First-principles data

Q: What does PBEsol give for ScRhGa5 (P4/mmm)?
A: The c33 is 177.9 GPa, the c44 is 49.03 GPa, the Poisson's ratio (Voigt–Reuss–Hill average) is 0.306, the polycrystalline longitudinal sound velocity is 4.818 km/s, the transverse wave speed cT in a polycrystalline solid is 2.546 km/s and the Debye temperature from elastic constants is 332.6 K.